Ba4OCl6 (barium oxide chloride) (space group P63mc) by DD-r²SCANH with spin-orbit coupling → theoretical energy gap 7.59 eV
B19 MgCd by r²SCANh → ΔH_f -0.11 eV per atom [measured: formation enthalpy = -16.7 kJ/mol for MgCd (298 K)]
rutile GeO2 (space group P42/mnm) by r2SCAN → average sound velocity v_m 5.33 km/s, maximum speed of sound in any direction 9.71 km/s, minimum acoustic velocity v_min over all propagation directions 3.39 km/s, Z_ac (polycrystalline) 52.9 MRayl, Cahill–Watson–Pohl κ_L,min at T = 300 K 1.61 W m⁻¹ K⁻¹
cesium manganese fluoride Cs2MnF5 (space group P4/mmm) by r²SCAN+U+rVV10 → average volume per atom 21.0 Å3/atom
potassium sodium oxide KNaO (space group P-62m) by PBE → ΔH_f -1.03 eV per atom
alpha-calcium tetrahydroborate (space group Fddd) by HSE06 → theoretical energy gap 6.36 eV
strontium palladium tungsten oxide Sr2PdWO6 (space group Fm-3m) by r2SCAN → theoretical energy gap 1.76 eV
Al2SnSiSe6 (space group P1) by r²SCAN+rVV10 → theoretical energy gap 2.48 eV
gallium vanadium oxide GaV2O4 (space group I41/amd) by r²SCAN+U → ΔH_f -2.37 eV per atom
rubidium magnesium manganese hydride Rb2MgMnH6 (space group P-3m1) by r2SCAN → maximum local magnetic moment 0.82 μB, net magnetization 0.00 T, energy advantage of parallel spin alignment over the best alternative arrangement -6 meV per magnetic atom
iron aluminum oxide FeAl3O6 (space group R3), temperature: 1600 by PET-OMat → difference between the highest and lowest coefficients of linear thermal expansion along the lattice axes over 300–1600 K, from molecular dynamics with a universal machine-learning interatomic potential 1.4 ppm/K
Hf6CoBe2 intermetallic (space group Immm) by r2SCAN → maximum local magnetic moment 1.04 μB, net magnetization 0.00 T, magnitude of the spin polarisation of the Fermi-level density of states 0.0 %, energy advantage of parallel spin alignment over the best alternative arrangement -10 meV per magnetic atom
magnesium zinc telluride MgZnTe2 (space group R3m) by HSEsol → average volume per atom 30.4 Å3/atom
radium silver oxide Ra2AgO4 (space group I4/mmm) by PBEsol → crystal density 8.88 g/cm³, DOS at the Fermi level 0.26 per eV per atom
NpPd3 (space group Pm-3m) by PBE → maximum local magnetic moment 3.25 μB, net magnetization 0.00 T, magnitude of the spin polarisation of the Fermi-level density of states 0.0 %, energy advantage of parallel spin alignment over the best alternative arrangement -25 meV per magnetic atom [measured: ordered moment = 2 μB (AuCu3 type, for Np, neutron diffraction or Mössbauer)]
ZrIBr (space group Pnma) by r²SCAN+rVV10 → ΔH_f -1.28 eV per atom